WC run on Ti2CoPtNi2Zn2 (C222) (remark: doubtful: it includes the strain energy of another functional's geometry) finished: ΔE_mix vs. I4̄m2 TiPtNiZn and I4̄m2 TiCoNiZn = 13.29 meV atom⁻¹
PBEsol run on orthorhombic RbBeCl₃ (Cmc2₁) finished: harmonic mean of the directional hole effective masses = 1.915 m_0
HSE06 run on MgZn4S4Se (R3m), +1% biaxial strain in the (0001) plane finished: calculated Eg (direct) = 2.785 eV
PBEsol run on monoclinic RbTaSCl₄ (C2), +2% biaxial strain in the (010) plane, other dimensions held finished: strain energy = 1.449 meV atom⁻¹, mean in-plane stress (negative in compression) = 0.389 GPa